DFT results

With DFT-LDA, we obtain for AlGaNi2 (P4/mmm) a density of states within about 0.2 eV of the Fermi level of 0.387 states/eV per atom and a mean Fermi velocity of 7.248 10⁵ m/s.
Calculations on In3V2 (C2/m) with HSE12 yield a density of states within about 0.2 eV of the Fermi level of 0.305 states/eV per atom.
Calculations on black P (+1.5% shear deformation between [100] and [001]) with LDA (VWN) yield a density of states within about 0.2 eV of the Fermi level of 0.040 states/eV per atom.
Calculations on YScNb2Ge2 (P4mm) with r2SCAN meta-GGA yield a density of states within about 0.2 eV of the Fermi level of 1.008 states/eV per atom, a Drude plasma energy (mean over directions) of 3.200 eV, a Drude plasma energy (in the basal plane) of 3.201 eV, a Drude plasma energy (along c) of 3.199 eV, a resistivity times mean free path, ρλ (mean over directions) of 12.39 10⁻¹⁶ Ω m² and a resistivity times mean free path, ρλ (in the basal plane) of 13.07 10⁻¹⁶ Ω m².
Calculations on Cu2MgBa (R3m) with r2SCAN+D3(BJ) yield a density of states within about 0.2 eV of the Fermi level of 0.544 states/eV per atom and a mean Fermi velocity of 4.861 10⁵ m/s.
With DFT-LDA, we obtain for Ru2MoW (P4/mmm) a density of states within about 0.2 eV of the Fermi level of 0.995 states/eV per atom and a mean Fermi velocity of 5.362 10⁵ m/s.
With r2SCAN+D3(BJ), we obtain for Pt3Ti2Mg (P4/mmm) a density of states within about 0.2 eV of the Fermi level of 0.771 states/eV per atom.
With HSE06 hybrid DFT, we obtain for SnCu4 (I4/m) a density of states within about 0.2 eV of the Fermi level of 0.177 states/eV per atom.
With DFT (PBEsol), we obtain for Sn3Si7 (I-4m2) (-3% uniaxial strain along [110]) (remark: doubtful: the average over energy may be far from the value at the Fermi level itself, and can even change the other way) a density of states within about 0.2 eV of the Fermi level of 0.187 states/eV per atom.
Calculations on AuPt2Hf (P4/mmm) with DFT (PBEsol) yield a density of states within about 0.2 eV of the Fermi level of 1.009 states/eV per atom, a mean Fermi velocity of 2.223 10⁵ m/s, a Drude plasma energy (mean over directions) of 3.319 eV, a Drude plasma energy (in the basal plane) of 2.812 eV, a Drude plasma energy (along c) of 4.152 eV and a resistivity times mean free path, ρλ (mean over directions) of 12.81 10⁻¹⁶ Ω m².
Calculations on YPt3P (P4mm) (-3% biaxial strain in the (001) plane, other dimensions held) with DFT (PBEsol) yield a density of states within about 0.2 eV of the Fermi level of 0.388 states/eV per atom, an energy relative to the unstrained cell of 43.55 meV/atom and a mean in-plane stress, positive in tension of -14.79 GPa.
With N12, we obtain for Sn3GaIn2Zn2Sr2 (C2) a density of states within about 0.2 eV of the Fermi level of 0.318 states/eV per atom.